DFT results

* ZrVP [P-62m]: hybrid DFT (HSE06) (remark: doubtful) energy of formation -1.3 eV per atom
* RbSnTe₂F [P2₁/m], using the RbSnSe₂F cell parameters: DFT-PBEsol density of states within about 0.2 eV of the Fermi level 0.238 states/eV per atom